Relaxed structures from a DFT study of the aqueous equilibrium [TaO(OH)4(H2O)]⁻ + C9H7NO ⇌ [TaO(C9H6NO)(OH)3]⁻ + 2 H2O; ligand, in any protonation state: 8-hydroxyquinolinate

They can include metastable forms and fragments. Learned potentials proposed many of the starting structures.

A dissolved species (9 C, 9 H, 1 N, 5 O and 1 Ta atoms, charge -1, singlet), relaxed in B3LYP-D4 in a continuum of water:
25
pbc="F F F"
Ta -0.591 0.583 -2.565
O 0.053 1.911 -1.091
C 0.312 1.564 0.166
C 0.74 2.456 1.142
C 0.998 2.007 2.46
C 0.838 0.682 2.825
C 0.401 -0.26 1.856
C 0.202 -1.643 2.11
C -0.226 -2.473 1.094
C -0.461 -1.93 -0.19
N -0.284 -0.647 -0.459
C 0.139 0.189 0.53
H 0.876 3.508 0.881
H 1.333 2.734 3.204
H 1.04 0.346 3.844
H 0.391 -2.035 3.113
H -0.387 -3.539 1.262
H -0.801 -2.565 -1.013
O -2.455 0.735 -1.858
O 1.309 -0.007 -2.813
O -1.181 -1.156 -3.386
O -0.671 1.795 -3.883
H 1.672 -0.72 -2.269
H -0.489 -1.684 -3.809
H -2.76 0.15 -1.151

A dissolved species (9 C, 9 H, 1 N, 5 O and 1 Ta atoms, charge -1, singlet), relaxed in B3LYP-D4 in a continuum of water:
25
pbc="F F F"
Ta 1.637 1.356 -1.566
O 0.122 2.109 -0.346
C -0.653 1.357 0.428
C -1.657 1.864 1.246
C -2.437 0.996 2.046
C -2.238 -0.373 2.048
C -1.223 -0.931 1.225
C -0.926 -2.317 1.142
C 0.082 -2.754 0.306
C 0.805 -1.809 -0.458
N 0.553 -0.512 -0.401
C -0.437 -0.06 0.417
H -1.835 2.942 1.264
H -3.218 1.428 2.678
H -2.845 -1.034 2.67
H -1.501 -3.024 1.745
H 0.331 -3.813 0.223
H 1.608 -2.128 -1.128
O 0.242 0.907 -2.944
O 2.848 0.003 -2.427
O 2.82 1.184 0.052
O 2.149 2.939 -2.222
H 2.577 -0.321 -3.298
H -0.218 0.057 -2.915
H 3.412 1.931 0.217

A dissolved species (9 C, 9 H, 1 N, 5 O and 1 Ta atoms, charge -1, singlet), relaxed in B3LYP-D4 in a continuum of water:
25
pbc="F F F"
Ta -1.132 2.306 -0.34
O -1.362 0.969 1.24
C -0.724 -0.195 1.327
C -0.897 -1.095 2.372
C -0.178 -2.315 2.393
C 0.712 -2.655 1.39
C 0.916 -1.761 0.306
C 1.801 -2 -0.779
C 1.925 -1.061 -1.783
C 1.164 0.129 -1.716
N 0.331 0.379 -0.72
C 0.195 -0.533 0.282
H -1.595 -0.852 3.177
H -0.337 -3.001 3.229
H 1.262 -3.599 1.416
H 2.377 -2.929 -0.805
H 2.598 -1.219 -2.627
H 1.243 0.888 -2.498
O -2.301 3.505 0.28
O 0.575 2.987 0.489
O -2.365 1.135 -1.441
O -0.446 3.051 -2.073
H -3.313 1.251 -1.287
H -0.954 2.831 -2.866
H 0.505 3.783 1.034

A dissolved species (9 C, 11 H, 1 N, 6 O and 1 Ta atoms, charge -1, singlet), relaxed in B3LYP-D4 in a continuum of water:
28
pbc="F F F"
Ta -0.828 -2.527 0.868
O -0.545 -1.151 -0.618
C 0.181 -0.093 -0.957
C 1.169 -0.179 -1.934
C 1.922 0.952 -2.322
C 1.701 2.188 -1.746
C 0.706 2.323 -0.742
C 0.423 3.562 -0.107
C -0.552 3.63 0.864
C -1.245 2.446 1.211
N -1.011 1.277 0.642
C -0.058 1.183 -0.33
H 1.349 -1.148 -2.405
H 2.688 0.838 -3.093
H 2.276 3.066 -2.046
H 0.988 4.45 -0.401
H -0.792 4.567 1.369
H -2.014 2.468 1.99
O 0.946 -1.977 1.654
O 0.174 -3.816 -0.32
O -1.048 -3.843 2.329
O -2.542 -3.166 0.067
O -1.716 -1.069 1.824
H -1.575 -0.163 1.414
H 1.733 -2.482 1.408
H 0.61 -3.51 -1.127
H -0.382 -3.896 3.03
H -2.561 -3.932 -0.524

A dissolved species (9 C, 9 H, 1 N, 5 O and 1 Ta atoms, charge -1, singlet), relaxed in B3LYP-D4 in a continuum of water:
25
pbc="F F F"
Ta -2.503 -0.419 0.191
O -0.897 -1.648 -0.611
C 0.351 -1.22 -0.62
C 1.44 -1.948 -1.094
C 2.743 -1.396 -1.063
C 2.991 -0.127 -0.57
C 1.91 0.65 -0.077
C 2.038 1.961 0.45
C 0.919 2.631 0.905
C -0.341 1.999 0.84
N -0.493 0.775 0.354
C 0.598 0.096 -0.104
H 1.277 -2.953 -1.49
H 3.573 -1.998 -1.443
H 4.001 0.289 -0.553
H 3.026 2.428 0.49
H 0.989 3.64 1.314
H -1.243 2.502 1.194
O -2.613 0.267 -1.694
O -1.922 -1.326 1.896
O -3.317 0.988 0.946
O -3.932 -1.756 -0.163
H -2.127 -0.214 -2.378
H -2.224 -0.908 2.714
H -4.243 -2.312 0.566

A dissolved species (9 C, 9 H, 1 N, 5 O and 1 Ta atoms, charge -1, singlet), relaxed in B3LYP-D4 in a continuum of water:
25
pbc="F F F"
Ta 1.7 1.783 -0.529
O 0.956 0.191 -1.783
C 0.053 -0.665 -1.339
C -0.485 -1.711 -2.087
C -1.451 -2.577 -1.523
C -1.9 -2.428 -0.223
C -1.378 -1.376 0.576
C -1.761 -1.123 1.919
C -1.192 -0.072 2.61
C -0.233 0.741 1.965
N 0.143 0.532 0.713
C -0.405 -0.502 0.012
H -0.15 -1.853 -3.117
H -1.85 -3.386 -2.141
H -2.646 -3.102 0.202
H -2.506 -1.767 2.394
H -1.467 0.145 3.643
H 0.234 1.58 2.486
O 2.884 2.495 -1.938
O 0.028 2.707 -1.213
O 1.928 2.838 0.894
O 2.979 0.325 0.064
H 3.389 3.311 -1.813
H -0.287 3.452 -0.684
H 3.416 0.466 0.915

A dissolved species with 12 outer waters (9 C, 33 H, 1 N, 17 O and 1 Ta atoms, charge -1, singlet), relaxed in B3LYP-D4 in a continuum of water:
61
pbc="F F F"
Ta -0.64 0.102 -0.948
O -0.155 1.31 0.701
C -0.007 0.831 1.934
C 0.405 1.593 3.019
C 0.523 1.001 4.3
C 0.24 -0.335 4.516
C -0.183 -1.144 3.428
C -0.502 -2.525 3.525
C -0.91 -3.215 2.402
C -0.997 -2.536 1.165
N -0.701 -1.253 1.043
C -0.303 -0.552 2.14
H 0.637 2.65 2.874
H 0.849 1.626 5.136
H 0.335 -0.781 5.508
H -0.422 -3.026 4.493
H -1.162 -4.275 2.447
H -1.308 -3.06 0.259
O -2.528 0.369 -0.512
O 1.35 -0.405 -0.79
O -0.918 -1.504 -1.972
O -0.442 1.439 -2.189
H 1.932 0.344 -0.525
H -0.334 -2.262 -2.232
H -2.934 0.405 0.386
O 1.283 3.435 -1.535
H 0.775 3.939 -0.878
H 0.657 2.714 -1.812
O -2.771 3.163 2.624
H -2.142 3.095 3.358
H -2.222 3.466 1.856
O 1.411 -4.607 -0.271
H 2.145 -5.236 -0.327
H 1.795 -3.801 0.163
O -2.23 3.473 -2.041
H -1.935 4.151 -2.666
H -1.598 2.716 -2.17
O 2.418 -2.308 0.778
H 1.978 -1.597 0.233
H 2.11 -2.16 1.685
O 2.462 -1.334 -3.013
H 3.426 -1.332 -2.921
H 2.101 -0.98 -2.147
O 0.965 0.615 -4.385
H 0.462 0.956 -3.602
H 1.585 -0.041 -3.998
O 0.75 -3.498 -2.718
H 1.483 -2.87 -2.906
H 1.006 -3.942 -1.874
O -1.141 3.841 0.519
H -1.6 3.82 -0.351
H -0.713 2.953 0.575
O 2.962 1.78 -0.131
H 2.421 2.442 -0.631
H 3.817 1.759 -0.586
O -3.557 0.602 2.026
H -3.299 1.529 2.263
H -4.525 0.596 2.059
O -0.926 -0.988 -5.582
H -0.24 -0.399 -5.18
H -0.934 -0.75 -6.52

A dissolved species with 12 outer waters (9 C, 33 H, 1 N, 17 O and 1 Ta atoms, charge -1, singlet), relaxed in B3LYP-D4 in a continuum of water:
61
pbc="F F F"
Ta -0.022 0.195 0.077
O 0.61 1.764 1.273
C 0.905 1.64 2.572
C 1.332 2.686 3.376
C 1.609 2.459 4.748
C 1.463 1.211 5.326
C 1.023 0.119 4.53
C 0.825 -1.202 5.009
C 0.386 -2.186 4.145
C 0.14 -1.861 2.791
N 0.318 -0.64 2.316
C 0.752 0.344 3.151
H 1.45 3.683 2.948
H 1.945 3.301 5.358
H 1.677 1.048 6.384
H 1.021 -1.426 6.061
H 0.224 -3.209 4.487
H -0.21 -2.619 2.087
O -1.872 0.398 0.808
O 1.895 -0.342 -0.132
O -0.53 -1.659 -0.401
O -0.194 1.125 -1.485
H 2.173 -1.284 -0.112
H 0.01 -2.125 -1.076
H -2.638 0.387 0.194
O 0.8 -2.877 -2.574
H 0.973 -1.984 -2.963
H -0.095 -3.118 -2.917
O 1.511 3.008 -2.364
H 0.823 2.338 -2.103
H 1.238 3.341 -3.232
O -1.805 -3.146 -3.532
H -2.314 -2.898 -2.724
H -1.724 -2.304 -4.041
O -3.941 0.227 -1.085
H -4.806 0.656 -1.01
H -3.489 0.644 -1.861
O -2.336 1.168 -3.066
H -2.473 2.063 -3.41
H -1.524 1.22 -2.485
O 1.075 4.271 0.111
H 1.258 3.995 -0.812
H 0.891 3.419 0.562
O -1.372 -0.729 -4.872
H -0.422 -0.636 -4.666
H -1.79 -0.045 -4.299
O -3.021 -2.425 -1.123
H -3.506 -1.573 -1.157
H -2.13 -2.16 -0.777
O 2.515 -3.07 -0.381
H 1.95 -3.147 -1.181
H 3.417 -3.241 -0.693
O 1.114 -0.303 -3.522
H 2.029 -0.023 -3.308
H 0.585 0.176 -2.84
O -2.635 0.777 3.386
H -1.83 1.005 3.873
H -2.331 0.636 2.452
O 3.339 0.832 -2.156
H 2.863 1.68 -2.279
H 2.871 0.416 -1.388
